DFT results

According to PBE0-D3(BJ)//ωB97X-D3(BJ), SiFI2 → SiFI + I (gas phase) (remark: not checked against measurements) has a bond dissociation energy (BDE) at 0 K of 1.63 eV.
At the ωB97M-V//ωB97X-D3(BJ) level, the gas-phase dissociation Si(iBu)F3 → Si(iBu)F2 + F (remark: not checked against measurements) shows a bond dissociation energy (BDE) at 0 K of 7.07 eV.
At the PBE0-D3(BJ)//ωB97X-D3(BJ) level, the gas-phase dissociation Si(NMe2)4 → Si(NMe2)3 + NMe2 (remark: not checked against measurements) shows a bond dissociation energy (BDE) at 0 K of 3.98 eV.
At the ωB97M-V//ωB97X-D3(BJ) level, the gas-phase dissociation InMe(OMe) → In(OMe) + CH3 (remark: not checked against measurements) shows a bond dissociation energy (BDE) at 0 K of 0.66 eV.
According to PBE0-D3(BJ)//ωB97X-D3(BJ), the gas-phase dissociation W(CO)4(NH3) → W(CO)4 + NH3 (remark: not checked against measurements) has a bond dissociation energy (BDE) at 0 K of 1.54 eV.
At the ωB97M-V//ωB97X-D3(BJ) level, SiFI → SiI + F (gas phase) (remark: not checked against measurements) shows a bond dissociation energy (BDE) at 0 K of 6.22 eV.
According to PBE0-D3(BJ)//ωB97X-D3(BJ), the gas-phase dissociation GaMe2(OEt) → GaMe(OEt) + CH3 (remark: not checked against measurements) has a bond dissociation energy (BDE) at 0 K of 3.08 eV.
According to CCSD(T)//ωB97X-D3(BJ), RuF2 → RuF + F (gas phase) (remark: not checked against measurements) has a bond dissociation energy (BDE) at 0 K of 5.34 eV.